When Sc,V-codoped polar orthorhombic ZrO2 (Pca2₁) with 9.38% Sc and 9.38% V on the cation sites (fully relaxed, single Zr26Sc3V3O64 SQS) is calculated with DFT-LDA (remark: not checked against measurements), the Hill average of the bulk modulus, K_H is 117 GPa and the isotropic aggregate shear modulus, (G_V + G_R)/2 is 73 GPa.
When monoclinic HfO2, space group P21/c, doped with chromium (6.25% of cation sites) and containing 1.56% compensating oxygen vacancies (fully relaxed, single Hf30Cr2O63 SQS) is calculated with r2SCAN+rVV10 (remark: not checked against measurements), the Hill average of the bulk modulus, K_H is 205 GPa and the isotropic aggregate shear modulus, (G_V + G_R)/2 is 99 GPa.
We ran r2SCAN meta-GGA on Hf0.25Zr0.75O2, polar orthorhombic Pca21 structure, O sublattice 4.69% vacant with no charge compensation (fully relaxed, single Zr24Hf8O61 SQS) (remark: not checked against measurements) and found that its Hill average of the bulk modulus, K_H is 197 GPa and its isotropic aggregate shear modulus, (G_V + G_R)/2 is 105 GPa.
We ran r2SCAN+rVV10 on Hf0.5Zr0.5O2:Te (6.25 cat%) in the monoclinic P21/c phase (fully relaxed, single Hf15Zr15Te2O64 SQS) (remark: not checked against measurements) and found that its Hill average of the bulk modulus, K_H is 193 GPa and its isotropic aggregate shear modulus, (G_V + G_R)/2 is 93 GPa.
When In,Ta-codoped polar orthorhombic HfO2 (Pca2₁) with 6.25% In and 6.25% Ta on the cation sites (fully relaxed, single Hf28In2Ta2O64 SQS) is calculated with DFT (PBEsol) (remark: not checked against measurements), the Hill average of the bulk modulus, K_H is 213 GPa and the isotropic aggregate shear modulus, (G_V + G_R)/2 is 109 GPa.
When Sc,Ta-codoped polar orthorhombic HfO2 (Pca2₁) with 3.12% Sc and 3.12% Ta on the cation sites (fully relaxed, single Hf30ScTaO64 SQS) is calculated with HSE06 hybrid DFT (remark: not checked against measurements), the Hill average of the bulk modulus, K_H is 218 GPa and the isotropic aggregate shear modulus, (G_V + G_R)/2 is 118 GPa.